First-principles data

HSE06 on r2SCAN geometries predicts that an H atom (neighbours Zn at 1.64 Å (which has 3 O); nearest O at 2.53 and 2.71 Å) with the most spin in its sphere at an O vacancy holding two H (charge +1; as two H on metals; the missing O was bonded to 2 Ga and 2 Zn; nearest metals Ga at 1.8 Å, Zn at 2.1 Å, Ga at 2.7 Å, Zn at 3.0 Å and Zn at 3.6 Å) in InGaZnO$_{4}$ in a low-density amorphous state at 5.24 g/cm³ (remark: a learned potential made the glass; the structure isn't a minimum in HSE06; this form is never the stable one in HSE06) has an isotropic hyperfine constant A$_{iso}$ of ¹H of 938 MHz, a ¹H HFCC (smallest-magnitude principal component) of 936 MHz, a ¹H hyperfine interaction along the principal axis of second-strongest coupling of 937 MHz and a largest-magnitude eigenvalue of the ¹H hyperfine matrix of 941 MHz.